DFT results

Compound & Symmetry & Case & Theory & Result & experimental value \\
\hline
HfTiC2 & R-3m & nitrogen-on-carbon substitution, 1 out of 14 & r2SCAN & a-axis length 3.176 Å; lattice constant c 15.49 Å; ⟨d⟩ from the doped site to its 6 NNs 2.249 Å; lattice volume change on a per-atom basis -0.473 % & - \\
WHfS4 & P-6m2 & - & r²SCAN+D3(BJ) & a-axis length 3.337 Å; lattice constant c 12.33 Å & - \\
α-cristobalite silicon dioxide & P4_12_12 & - & PBEsol & a-axis length 5.047 Å; lattice constant c 7.038 Å; mass per unit volume 2.226 g cm⁻³; mean distance to the closest neighbouring atom 1.620 Å; average nearest-neighbor distance around Si (CN = 4) 1.620 Å & a = 4.971, c = 6.928 Å (α-cristobalite), density 2.3 g/cm³ (cristobalite, listed as specific gravity) \\
TiMoN2 & P-3m1 & boron-on-nitrogen substitution, 1 out of 18 & PBEsol & a-axis length 2.848 Å; lattice constant c 5.534 Å; ⟨d⟩ from the doped site to its 6 NNs 2.180 Å; lattice volume change on a per-atom basis 1.119 % & - \\
WTe2 & - & sheet & PBEsol & a-axis length 3.437 Å; length of lattice vector b 6.247 Å; separation of the outermost nuclei along the surface normal 4.167 Å & - \\
SrCa5 & C2/m & - & PBE & a-axis length 6.865 Å; length of lattice vector b 11.92 Å; lattice constant c 6.852 Å & - \\
Cd2InGa3O8 & R-3m & chlorine-on-oxygen substitution (next to 1 Cd and 3 Ga), 1 out of 16 & PBEsol & a-axis length 6.253 Å; lattice constant c 15.69 Å; ⟨d⟩ from the doped site to its 4 NNs 2.533 Å; lattice volume change on a per-atom basis 4.885 % & - \\
HfZr2CN2 & P3m1 & hydrogen-on-nitrogen substitution (next to 3 Hf and 3 Zr), 1 out of 8 & r2SCAN & a-axis length 3.260 Å; lattice constant c 7.968 Å; ⟨d⟩ from the doped site to its 6 NNs 2.346 Å; lattice volume change on a per-atom basis 0.035 % & - \\
FeCo3PtNi3 & Pmm2 & iridium-on-cobalt substitution (site 2 of 2), 8.33% Ir-doped & PBEsol & a-axis length 3.541 Å; length of lattice vector b 5.075 Å; lattice constant c 5.027 Å; ⟨d⟩ from the doped site to its 12 NNs 2.550 Å; lattice volume change on a per-atom basis 1.320 % & - \\
Y2Sc2AlN5 & R3m & calcium-on-yttrium substitution (site 1 of 2), 1 out of 6 & PBEsol & a-axis length 3.228 Å; lattice constant c 39.34 Å; ⟨d⟩ from the doped site to its 6 NNs 2.420 Å; lattice volume change on a per-atom basis -0.084 % & - \\
SnGeSiN4 & Cc & - & PBEsol & a-axis length 6.890 Å; length of lattice vector b 9.929 Å; lattice constant c 5.954 Å & - \\
MnFe2Si & Fm-3m & - & LDA & a-axis length 5.478 Å; mass per unit volume 7.868 g cm⁻³; mean distance to the closest neighbouring atom 2.372 Å; shortest nearest-neighbor distance 2.372 Å & a = 5.663 Å (L21, 298 K) \\
ZnSnO3 (zinc tin trioxide) & C2/m & bismuth-on-zinc substitution, 1 out of 6 & PBE & a-axis length 12.02 Å; length of lattice vector b 3.275 Å; lattice constant c 8.043 Å; ⟨d⟩ from the doped site to its 4 NNs 2.276 Å; lattice volume change on a per-atom basis 2.064 % & - \\
Sn2GeSi & R3m & antimony-on-tin substitution (next to 1 Ge and 3 Si), 25% Sb-doped & r2SCAN & a-axis length 4.382 Å; lattice constant c 41.04 Å; ⟨d⟩ from the doped site to its 4 NNs 2.626 Å; lattice volume change on a per-atom basis 1.821 % & - \\
TaNbW2CN3 & P4mm & - & LDA & a-axis length 3.008 Å; lattice constant c 9.050 Å; mass per unit volume 14.11 g cm⁻³; mean distance to the closest neighbouring atom 2.154 Å; average nearest-neighbor distance around Nb (CN = 6) 2.198 Å; average nearest-neighbor distance around W (CN = 6) 2.198 Å & - \\
wurtzite BP & P63mc & Ge substituting for P, 1 in 18 & PBE & a-axis length 3.207 Å; lattice constant c 5.331 Å; ⟨d⟩ from the doped site to its 4 NNs 2.070 Å; lattice volume change on a per-atom basis 0.842 % & - \\
MoW3Te8 & Pm & - & PBE+D3(BJ) & a-axis length 6.285 Å; length of lattice vector b 3.489 Å; lattice constant c 13.47 Å; β angle of the conventional unit cell 93.56 degrees & - \\
TaNbC2 & P4/mmm & - & r2SCAN & a-axis length 3.163 Å; lattice constant c 4.474 Å & - \\
Sn4S4SeTe3 & Cm & - & PBEsol & a-axis length 12.88 Å; length of lattice vector b 8.147 Å; lattice constant c 7.366 Å & - \\
MoC & P63/mmc & - & PBE & a-axis length 2.911 Å; lattice constant c 5.707 Å; mass per unit volume 8.559 g cm⁻³; mean distance to the closest neighbouring atom 2.205 Å; shortest nearest-neighbor distance 2.205 Å & MoC (hexagonal): density 8.78 g/cm³ \\
Ti2SiGeO8 & Immm & - & r2SCAN & a-axis length 5.688 Å; length of lattice vector b 6.306 Å; lattice constant c 6.344 Å & - \\
MgScGaO4 & R3m & - & r2SCAN & a-axis length 3.304 Å; lattice constant c 25.06 Å & - \\
Al3P2As & P3m1 & titanium-on-aluminum substitution (next to 4 P), 1 out of 12 & PBEsol & a-axis length 3.929 Å; lattice constant c 9.607 Å; ⟨d⟩ from the doped site to its 4 NNs 2.418 Å; lattice volume change on a per-atom basis 0.678 % & - \\
RhCuAl2 & P4/mmm & - & PBEsol & a-axis length 2.959 Å; lattice constant c 5.965 Å & - \\
HfMoAs4 & Cm & - & PBEsol & a-axis length 9.337 Å; length of lattice vector b 3.357 Å; lattice constant c 7.848 Å; mass per unit volume 8.863 g cm⁻³; mean distance to the closest neighbouring atom 2.596 Å; β angle of the conventional unit cell 119.0 degrees & - \\
WMoN2 & P3m1 & - & PBEsol & a-axis length 2.905 Å; lattice constant c 6.322 Å & - \\
ScGe2SbTe5 & P3m1 & indium-on-germanium substitution (site 2 of 2), 1 out of 8 & rVV10 & a-axis length 4.292 Å; lattice constant c 17.36 Å; ⟨d⟩ from the doped site to its 6 NNs 3.140 Å; lattice volume change on a per-atom basis 0.773 % & - \\
MgZn4O5 & I-4m2 & aluminum-on-zinc substitution (site 2 of 2), 12.5% Al-doped & PBEsol & a-axis length 3.235 Å; lattice constant c 22.63 Å; ⟨d⟩ from the doped site to its 4 NNs 1.803 Å; lattice volume change on a per-atom basis -0.033 % & - \\
hexagonal close-packed titanium & - & indium on a lattice site, 1 out of 36 & PBEsol & a-axis length 2.903 Å; lattice constant c 4.614 Å; ⟨d⟩ from the doped site to its 12 NNs 2.902 Å; lattice volume change on a per-atom basis 0.626 % & - \\
W (wolfram) & - & thin film exposing the (110) face, approximately 9 Å thick & PBEsol & a-axis length 3.152 Å; length of lattice vector b 4.458 Å; mean distance to the closest neighbouring atom 2.674 Å; separation of the outermost nuclei along the surface normal 6.561 Å & - \\
Mo2Se3Te & P3m1 & bismuth-on-molybdenum substitution (next to 6 Se), 1 out of 8 & PBE+D3(BJ) & a-axis length 3.446 Å; lattice constant c 12.71 Å; ⟨d⟩ from the doped site to its 6 NNs 2.770 Å; lattice volume change on a per-atom basis 4.894 % & - \\
HfWN2 & P-3m1 & - & PBEsol & a-axis length 2.909 Å; lattice constant c 5.841 Å; mass per unit volume 15.14 g cm⁻³; mean distance to the closest neighbouring atom 2.208 Å; shortest nearest-neighbor distance 2.189 Å & - \\